First-principles data

## two-step thermal ALD of TiSi2 (TiBr4 → Si3H8) on the Si-terminated (021) face of C49-TiSi2 (axis convention a < c < b), doses: 10 Pa for 2 s then 100 Pa for 10 s, with 5 s purges
a mean-field microkinetic model on r²SCAN+rVV10//rev-vdW-DF2 (worse than guessing on published processes) results
remark: this model missed its lab check; some by-products' volatility is assumed
T_min of the ALD window (scan range 50–400 °C): 350 °C
maximum ALD window temperature in a 50–400 °C scan: 400 °C

## H2O on the Co/Si-terminated (100) surface of CoSi
r²SCAN+rVV10//rev-vdW-DF2 results
remark: the same calculation in rev-vdW-DF2 missed its lab check; the slab's lower magnetic state isn't used
adsorption energy E_ads (negative = bound): -0.85 eV

## gaseous As(NMe2)3⁺, doublet, cation of: tris(dimethylamino)arsine
ωB97X-D3(BJ) results
ZPE: 6.786 eV

## tetragonal (P42/nmc) HfO2 with Nd on 12.5% of the cation sites and compensating vacancies on 3.12% of the O sites, stress-free, one quasi-random Hf28Nd4O62 cell
r²SCAN+rVV10 results
remark: the tetragonal cell is distorted, and is tetragonal only on average; the cell is held, and may deform if free
average Born effective charge of Nd: 4.15 e
average Born effective charge of Hf: 5.22 e
average Born effective charge of O: -2.62 e

## gas-phase reaction AsI → As + I
a collision-limit estimate on PBE0-D3(BJ) results
remark: not checked against measurements
log10 of the upper-bound first-order rate constant (s⁻¹) in the high-pressure limit at 200 °C: -9.0
log10 of the upper-bound first-order rate constant (s⁻¹) in the high-pressure limit at 300 °C: -5.0
log10 of the upper-bound first-order rate constant (s⁻¹) in the high-pressure limit at 400 °C: -2.1

## the reaction HCl* → Cl* + H* on Si-terminated tetragonal MoSi2(112) precovered with 9.7 F per nm², 1.24 nm² cell
harmonic transition-state theory on r²SCAN+rVV10//rev-vdW-DF2 results
remark: the same calculation in rev-vdW-DF2 missed its lab check on clean surfaces' barriers; the surface itself rearranges; the layer rearranges into a higher form than its reference, and a lower one may exist; may include a further rebuilding of the surface
lg(k_rev/s⁻¹) at 300 °C, site-normalised, unit coverages: 3.5

## gas-phase abstraction Ni(acac)2 + H → Ni(CH3C(O)CHC(CH2)O)(acac) + H2, acac: acetylacetonate
ωB97X-D3(BJ) results
remark: a ground state's spin is unsure
length of the first reactant's carbon–hydrogen bond undergoing reaction: 1.10 Å
MBO of the reacting C–H bond in reactant 1: 0.96
q_Hirshfeld(Ni) in the first reactant: 0.42 e
Hirshfeld atomic charge of the carbon at the reaction centre in the first reactant: -0.12 e

## amorphous Si3N4 with 4.3×10¹⁴ cm⁻² NH2 and 4.3×10¹⁴ cm⁻² NH, reaction Mo(CO)6 → Mo(CO)5* + CO at a full inhibitor layer of butylamine (bound by BuNH2 → C4H11N*; 1.7 per nm²), supercell area 1.16 nm², p_gas = 10 Pa
transition-state theory on optB88-vdW//r²SCAN+rVV10 results
remark: not checked against measurements; its edge-sharing tetrahedra may be unusually reactive; one patch of a glass that a learned potential made; the reference layer relaxed to a lower form; the slab has a lower form; with estimated vibrations
log10 of the site-normalized net reaction rate in s⁻¹ at 150 °C, with competing channels neglected: -3.9
log10 of the site-normalized net reaction rate in s⁻¹ at 250 °C, with competing channels neglected: -3.2
log10 of the site-normalized net reaction rate in s⁻¹ at 350 °C, with competing channels neglected: -2.6

## Ir(111)-(2×2)-O (θ = 1/4, fcc sites), surface O atom (bonded to Ir, and to C of the adsorbate; 0.8 Å above the adsorbate-free surface's top heavy atom) beside intact adsorbed CF3COOH, adsorbed at a surface density of 0.98 × 10¹⁴ per cm²
r²SCAN+rVV10 results
remark: at best metastable, as a reacted form is lower; a bond of the surface opens
O–Ir bond length: 2.03 Å
interatomic distance of the O-C bond (substrate to adsorbate): 1.32 Å

## Lu3Ir3Ga8 (Immm), r2SCAN structure, axes a < b < c
PBEsol + Boltzmann transport with a constant mean free path results
remark: the same calculation in r2SCAN missed its lab check; the mean Hall coefficient's sign depends on the scattering that is assumed; so anisotropic that a polycrystal's value can lie far from the mean
ordinary Hall coefficient R0 at 295 K in a weak field parallel to a (negative for electron-like carriers): -2.69 ×10⁻¹⁰ m³/C
low-field ordinary Hall constant at 295 K for a field applied along the b direction (positive if hole-like): 3.40 ×10⁻¹⁰ m³/C
ordinary part of the weak-field Hall coefficient at 295 K for H//c (RH < 0 if electron-like): 1.15 ×10⁻¹⁰ m³/C
ordinary RH at 295 K (low-field limit, directional average, negative if electron-like): 0.619 ×10⁻¹⁰ m³/C

## layer of atomically adsorbed O on the (010) facet of ScSi terminated by scandium and silicon (indexed with c < a < b), slab cell with a surface area of 1.16 nm²
rev-vdW-DF2 results
remark: not checked against measurements; the surface itself rearranges
ΔEf per adsorbate at 13.8 nm^-2 vs. O2(g), mean: -4.31 eV

## surface reaction CHCHCHCHC* + O* ⟶ CCHCHCHC* + OH* on the Co(0001) slab
rev-vdW-DF2 results
remark: the program warned about an electronic state
TS C···H distance (bond cleavage): 1.41 Å
TS H···O distance (bond formation): 1.30 Å
absolute value of the transition-state imaginary frequency, frozen slab: 1509 cm⁻¹
net Bader charge on the adsorbate in the activated complex: -1.69 e
ZPE correction to Ea,fwd: -0.12 eV

## amorphous In-Ga-Zn oxide (In:Ga:Zn = 10:1:1), O atom (bonded to 3 In; 3.06 Å from the defect) at interstitial H (charge +1; as a hydroxyl; nearest metals In at 2.5 Å, In at 2.7 Å, Zn at 2.7 Å, In at 2.9 Å and In at 3.1 Å)
HSE06 on r²SCAN geometries results
remark: such values missed their lab check; a learned potential made the glass
C_Q(¹⁷O): 4.18 MHz

## the gas-phase dissociation HfCl3(OPh)⁻ → HfCl3 + OPh⁻
ωB97M-V//ωB97X-D3(BJ) results
remark: not checked against measurements
fragmentation energy at 0 K: 3.33 eV

## amorphous SiO2 surface bearing 4.1 OH groups per nm², tetrakis(dimethylamido)hafnium adsorbed on a full inhibitor layer of butanoic acid (bound by nPrCOOH + OH* → C4H7O2* + H2O; 3.4 per nm²), in-plane cell area 1.45 nm²
r²SCAN+rVV10 results
remark: not checked against measurements; one patch of a glass that a learned potential made; the slab has a lower form
adsorption energy for molecular (undissociated) adsorption, negative if favorable: -0.84 eV

## the aqueous cleavage of the Si-O bond of Si(OH)2F-OSi(OH)3 (a cluster model of SiO2) by HF with acetic acid, 3 further explicit waters, etchant at 1 mol/L, its parts already together, associative path
ωB97M-V/SMD//B3LYP-D4 results
remark: this method missed its lab check
E_elec(PC) rel. to isolated reactants: -61.9 kJ/mol